Computed values

## gas-phase protolytic ligand exchange between WCl6 and (CH3)3CNH2 forming W((CH3)3CNH)Cl5 and HCl
ωB97M-V//ωB97X-D3(BJ) results
transmission coefficient κ (Eckart tunneling, highest TS, 100 °C): 1
transmission coefficient κ (Eckart tunneling, highest TS, 200 °C): 1
transmission coefficient κ (Eckart tunneling, highest TS, 300 °C): 1
transmission coefficient κ (Eckart tunneling, highest TS, 400 °C): 1

## gas-phase protolysis Cu(iPr-amd) + (CH3)3CNH2 → Cu((CH3)3CNH) + HiPr-amd, HiPr-amd: N,N'-diisopropylacetamidine, iPr-amd: N,N'-diisopropylacetamidinate
ωB97M-V//ωB97X-D3(BJ) results
transmission coefficient κ (Eckart tunneling, highest TS, 100 °C): 1
transmission coefficient κ (Eckart tunneling, highest TS, 200 °C): 1
transmission coefficient κ (Eckart tunneling, highest TS, 300 °C): 1
transmission coefficient κ (Eckart tunneling, highest TS, 400 °C): 1

## gas-phase formation of WO2(CH3CH2O)Cl and HCl from WO2Cl2 and CH3CH2OH by protonolysis
ωB97M-V//ωB97X-D3(BJ) results
transmission coefficient κ (Eckart tunneling, highest TS, 100 °C): 1.3
transmission coefficient κ (Eckart tunneling, highest TS, 200 °C): 1.2
transmission coefficient κ (Eckart tunneling, highest TS, 300 °C): 1.1
transmission coefficient κ (Eckart tunneling, highest TS, 400 °C): 1.1

## gas-phase protolytic ligand exchange SiH2(N(CH3)2)(OH) + H2O → SiH(N(CH3)2)(OH)2 + H2
ωB97M-V//ωB97X-D3(BJ) results
transmission coefficient κ (Eckart tunneling, highest TS, 100 °C): 2.6
transmission coefficient κ (Eckart tunneling, highest TS, 200 °C): 1.7
transmission coefficient κ (Eckart tunneling, highest TS, 300 °C): 1.4
transmission coefficient κ (Eckart tunneling, highest TS, 400 °C): 1.3

## SiBr4 + Ga(CH3)3 → SiBr3CH3 + Ga(CH3)2Br (gas-phase ligand exchange)
ωB97M-V//ωB97X-D3(BJ) results
transmission coefficient κ (Eckart tunneling, highest TS, 100 °C): 1
transmission coefficient κ (Eckart tunneling, highest TS, 200 °C): 1
transmission coefficient κ (Eckart tunneling, highest TS, 300 °C): 1
transmission coefficient κ (Eckart tunneling, highest TS, 400 °C): 1

## gas-phase abstraction Rh(MeCp)(chd) + CH3 → Rh(cyclo[CH2CHCHCHCHCH])(MeCp) + CH4, chd: 1,3-cyclohexadiene
ωB97M-V//ωB97X-D3(BJ) results
transmission coefficient κ (Eckart tunneling, highest TS, 100 °C): 4.2
transmission coefficient κ (Eckart tunneling, highest TS, 200 °C): 2.4
transmission coefficient κ (Eckart tunneling, highest TS, 300 °C): 1.8
transmission coefficient κ (Eckart tunneling, highest TS, 400 °C): 1.5

## gas-phase formation of WBr2I3 and HBr from WBr3I2 and HI by protonolysis
ωB97M-V//ωB97X-D3(BJ) results
transmission coefficient κ (Eckart tunneling, highest TS, 100 °C): 1.2
transmission coefficient κ (Eckart tunneling, highest TS, 200 °C): 1.1
transmission coefficient κ (Eckart tunneling, highest TS, 300 °C): 1.1
transmission coefficient κ (Eckart tunneling, highest TS, 400 °C): 1.1

## gas-phase formation of MoH2Cl3 and HCl from MoHCl4 and H2 by protonolysis
ωB97M-V//ωB97X-D3(BJ) results
transmission coefficient κ (Eckart tunneling, highest TS, 100 °C): 1.5
transmission coefficient κ (Eckart tunneling, highest TS, 200 °C): 1.3
transmission coefficient κ (Eckart tunneling, highest TS, 300 °C): 1.2
transmission coefficient κ (Eckart tunneling, highest TS, 400 °C): 1.1

## the gas-phase oxidative addition TaHCp2 + N2H4 → TaH(NH2)2Cp2
ωB97M-V//ωB97X-D3(BJ) results
triplet-path quantum tunneling correction factor (Eckart method, highest TS, T = 100 °C): 6500
triplet-path quantum tunneling correction factor (Eckart method, highest TS, T = 200 °C): 39
triplet-path quantum tunneling correction factor (Eckart method, highest TS, T = 300 °C): 7.2
triplet-path quantum tunneling correction factor (Eckart method, highest TS, T = 400 °C): 3.6

## gas-phase formation of AlI3 and CH4 from Al(CH3)I2 and HI by protonolysis
ωB97M-V//ωB97X-D3(BJ) results
transmission coefficient κ (Eckart tunneling, highest TS, 100 °C): 1.6
transmission coefficient κ (Eckart tunneling, highest TS, 200 °C): 1.3
transmission coefficient κ (Eckart tunneling, highest TS, 300 °C): 1.2
transmission coefficient κ (Eckart tunneling, highest TS, 400 °C): 1.1

## the gas-phase ligand exchange WHCl5 + BH3 → WH2Cl4 + BH2Cl
ωB97M-V//ωB97X-D3(BJ) (ωB97X-V for some structures) results
transmission coefficient κ (Eckart tunneling, highest TS, 100 °C): 1
transmission coefficient κ (Eckart tunneling, highest TS, 200 °C): 1
transmission coefficient κ (Eckart tunneling, highest TS, 300 °C): 1
transmission coefficient κ (Eckart tunneling, highest TS, 400 °C): 1

## gas-phase insertion reaction of SiF2 with WOF4 giving WO(SiF3)F3
ωB97M-V//ωB97X-D3(BJ) results
transmission coefficient κ (Eckart tunneling, highest TS, 100 °C): 1
transmission coefficient κ (Eckart tunneling, highest TS, 200 °C): 1
transmission coefficient κ (Eckart tunneling, highest TS, 300 °C): 1
transmission coefficient κ (Eckart tunneling, highest TS, 400 °C): 1

## gas-phase protolysis Sc(MeCp)3 + HCOOH → Sc(HCOO)(MeCp)2 + MeCpH, MeCpH: 1-methylcyclopentadiene
ωB97M-V//ωB97X-D3(BJ) results
transmission coefficient κ (Eckart tunneling, highest TS, 100 °C): 1
transmission coefficient κ (Eckart tunneling, highest TS, 200 °C): 1
transmission coefficient κ (Eckart tunneling, highest TS, 300 °C): 1
transmission coefficient κ (Eckart tunneling, highest TS, 400 °C): 1

## gas-phase ligand exchange Ru(acac)2(CO)2 + AlCl3 → Ru(acac)Cl(CO)2 + Al(acac)Cl2, acac: acetylacetonate
ωB97M-V//ωB97X-D3(BJ) (ωB97X-V for some structures) results
transmission coefficient κ (Eckart tunneling, highest TS, 100 °C): 1
transmission coefficient κ (Eckart tunneling, highest TS, 200 °C): 1
transmission coefficient κ (Eckart tunneling, highest TS, 300 °C): 1
transmission coefficient κ (Eckart tunneling, highest TS, 400 °C): 1

## gas-phase protolytic ligand exchange between WBr5 and CH3CH(CH3)OH forming W(CH3CH(CH3)O)Br4 and HBr
ωB97M-V//ωB97X-D3(BJ) results
transmission coefficient κ (Eckart tunneling, highest TS, 100 °C): 1
transmission coefficient κ (Eckart tunneling, highest TS, 200 °C): 1
transmission coefficient κ (Eckart tunneling, highest TS, 300 °C): 1
transmission coefficient κ (Eckart tunneling, highest TS, 400 °C): 1

## gas-phase protolysis TaH3Cp2 + CH3C(O)OH → TaH3(CH3C(O)O)Cp + CpH
ωB97M-V//ωB97X-D3(BJ) results
transmission coefficient κ (Eckart tunneling, highest TS, 100 °C): 5.9
transmission coefficient κ (Eckart tunneling, highest TS, 200 °C): 2.7
transmission coefficient κ (Eckart tunneling, highest TS, 300 °C): 1.9
transmission coefficient κ (Eckart tunneling, highest TS, 400 °C): 1.6

## gas-phase formation of Hf(NH2)2I2 and HI from Hf(NH2)I3 and NH3 by protonolysis
ωB97M-V//ωB97X-D3(BJ) results
transmission coefficient κ (Eckart tunneling, highest TS, 100 °C): 1
transmission coefficient κ (Eckart tunneling, highest TS, 200 °C): 1
transmission coefficient κ (Eckart tunneling, highest TS, 300 °C): 1
transmission coefficient κ (Eckart tunneling, highest TS, 400 °C): 1

## the gas-phase abstraction Pt(MeCp)(CH3)3 + O → Pt(MeCp)(CH2)(CH3)2 + OH
ωB97M-V//ωB97X-D3(BJ) results
transmission coefficient κ (Eckart tunneling, highest TS, 100 °C): 0.82
transmission coefficient κ (Eckart tunneling, highest TS, 200 °C): 0.84
transmission coefficient κ (Eckart tunneling, highest TS, 300 °C): 0.86
transmission coefficient κ (Eckart tunneling, highest TS, 400 °C): 0.87

## GeH3Cl + AlH3 → GeH4 + AlH2Cl (gas-phase ligand exchange)
ωB97M-V//ωB97X-D3(BJ) results
transmission coefficient κ (Eckart tunneling, highest TS, 100 °C): 1
transmission coefficient κ (Eckart tunneling, highest TS, 200 °C): 1
transmission coefficient κ (Eckart tunneling, highest TS, 300 °C): 1
transmission coefficient κ (Eckart tunneling, highest TS, 400 °C): 1

## the gas-phase oxidative addition NbCp(CO)3 + SiH2Cl2 → NbH(SiHCl2)Cp(CO)3
ωB97M-V//ωB97X-D3(BJ) results
transmission coefficient κ (Eckart tunneling, highest TS, 100 °C): 1
transmission coefficient κ (Eckart tunneling, highest TS, 200 °C): 1
transmission coefficient κ (Eckart tunneling, highest TS, 300 °C): 1
transmission coefficient κ (Eckart tunneling, highest TS, 400 °C): 1

## the gas-phase oxidative addition Ir(acac)(CO)2 + PH3 → IrH(acac)(PH2)(CO)2, acac: acetylacetonate
ωB97M-V//ωB97X-D3(BJ) results
transmission coefficient κ (Eckart tunneling, highest TS, 100 °C): 1
transmission coefficient κ (Eckart tunneling, highest TS, 200 °C): 1
transmission coefficient κ (Eckart tunneling, highest TS, 300 °C): 1
transmission coefficient κ (Eckart tunneling, highest TS, 400 °C): 1

## gas-phase protolysis Pt(CH3)3Cp + CH3C(O)OH → Pt(CH3C(O)O)(CH3)2Cp + CH4
ωB97M-V//ωB97X-D3(BJ) results
transmission coefficient κ (Eckart tunneling, highest TS, 100 °C): 4.3
transmission coefficient κ (Eckart tunneling, highest TS, 200 °C): 2.3
transmission coefficient κ (Eckart tunneling, highest TS, 300 °C): 1.7
transmission coefficient κ (Eckart tunneling, highest TS, 400 °C): 1.5

## abstraction GeH4(g) + NH2(g) → GeH3(g) + NH3(g)
ωB97M-V//ωB97X-D3(BJ) results
transmission coefficient κ (Eckart tunneling, highest TS, 100 °C): 1.2
transmission coefficient κ (Eckart tunneling, highest TS, 200 °C): 1.1
transmission coefficient κ (Eckart tunneling, highest TS, 300 °C): 1.1
transmission coefficient κ (Eckart tunneling, highest TS, 400 °C): 1.1

## Si(CH3)(OCH3)3 + Al(CH3)3 → Si(CH3)2(OCH3)2 + Al(CH3O)(CH3)2 (gas-phase ligand exchange)
ωB97M-V//ωB97X-D3(BJ) results
transmission coefficient κ (Eckart tunneling, highest TS, 100 °C): 1
transmission coefficient κ (Eckart tunneling, highest TS, 200 °C): 1
transmission coefficient κ (Eckart tunneling, highest TS, 300 °C): 1
transmission coefficient κ (Eckart tunneling, highest TS, 400 °C): 1